crystal, space group, case, theory, result
tin(IV) sulfide, -, two-dimensional structure, CHGNet 0.3.0 (machine-learned potential), lowest q = 0 optical phonon frequency ν_opt (minus sign if imaginary) 161.0 cm-1
AtBr2F, Cmc21, -, rVV10, lowest q = 0 optical phonon frequency ν_opt (minus sign if imaginary) 32.01 cm-1
Zr₆RuC, No. 2, -, MACE-MPA-0 (machine-learned potential), lowest q = 0 optical phonon frequency ν_opt (minus sign if imaginary) 70.39 cm-1
TiSHCl, R3m, -, rVV10, lowest q = 0 optical phonon frequency ν_opt (minus sign if imaginary) 181.3 cm-1
RhCo3Ag3Pt, P-4m2, -, MACE-MPA-0 (machine-learned potential), lowest q = 0 optical phonon frequency ν_opt (minus sign if imaginary) 80.55 cm-1
BaAl₂Zr₂O₈, No. 147, -, DFT-PBEsol, lowest q = 0 optical phonon frequency ν_opt (minus sign if imaginary) 64.12 cm-1; average ε_∞ 3.007; directionally averaged long-wavelength refractive index 1.734; birefringence Δn (n_e − n_o) 0.014
Ta₂NbGa₂, No. 127, -, DFT-PBEsol, lowest q = 0 optical phonon frequency ν_opt (minus sign if imaginary) 76.63 cm-1
Cu3In2Sn3, R-3m, -, MACE-MPA-0 (machine-learned potential), lowest q = 0 optical phonon frequency ν_opt (minus sign if imaginary) -69.99 cm-1
SrAu4Bi4, I4/m, -, DFT-r2SCAN, lowest q = 0 optical phonon frequency ν_opt (minus sign if imaginary) 32.62 cm-1
BaAgBr₆, No. 166, -, PET-MAD-S 1.6 (machine-learned potential), lowest q = 0 optical phonon frequency ν_opt (minus sign if imaginary) -52.70 cm-1
Zr₃Se₂Te₄, No. 164, -, HSE06+D3(BJ), lowest q = 0 optical phonon frequency ν_opt (minus sign if imaginary) 29.63 cm-1
Y₆O₃N₂, No. 12, -, SevenNet-l3i5 (machine-learned potential), lowest q = 0 optical phonon frequency ν_opt (minus sign if imaginary) 120.4 cm-1
Mg4P2ClI, R-3m, -, PET-MAD-S 1.6 (machine-learned potential), lowest q = 0 optical phonon frequency ν_opt (minus sign if imaginary) -75.12 cm-1
Sn₃CuAu₂, No. 167, -, DFT-HSE06, lowest q = 0 optical phonon frequency ν_opt (minus sign if imaginary) 44.42 cm-1
TiPdGe, No. 187, -, PET-OMat-S (machine-learned potential), lowest q = 0 optical phonon frequency ν_opt (minus sign if imaginary) 59.04 cm-1
carbon disulphide, No. 62, at 0.5 GPa, r2SCAN+D3(BJ), lowest q = 0 optical phonon frequency ν_opt (minus sign if imaginary) 25.96 cm-1
Ag₃NbS₃Te, No. 160, -, PET-MAD-S 1.6 (machine-learned potential), lowest q = 0 optical phonon frequency ν_opt (minus sign if imaginary) 32.22 cm-1
PdAu₆Al, No. 139, -, DFT-PBEsol, lowest q = 0 optical phonon frequency ν_opt (minus sign if imaginary) 51.99 cm-1
ScAgSi2, P4/nmm, -, PET-OMat-S (machine-learned potential), lowest q = 0 optical phonon frequency ν_opt (minus sign if imaginary) 41.28 cm-1
BaCa5O6, C2/m, -, rigid-ion Morse (force field), lowest q = 0 optical phonon frequency ν_opt (minus sign if imaginary) 123.3 cm-1
Pb₄Ge₇C₅, No. 6, -, PET-OMat-S (machine-learned potential), lowest q = 0 optical phonon frequency ν_opt (minus sign if imaginary) -27.78 cm-1
IrCoZnGa, No. 216, -, PET-OMat-S (machine-learned potential), lowest q = 0 optical phonon frequency ν_opt (minus sign if imaginary) 155.6 cm-1
K₂Li₂HfTe₄, No. 12, -, PET-OMAD-S+D3(BJ) (machine-learned potential), lowest q = 0 optical phonon frequency ν_opt (minus sign if imaginary) 61.30 cm-1
Ag₅FCl₄, No. 139, -, PET-MAD-S 1.6+D3(BJ) (machine-learned potential), lowest q = 0 optical phonon frequency ν_opt (minus sign if imaginary) -28.65 cm-1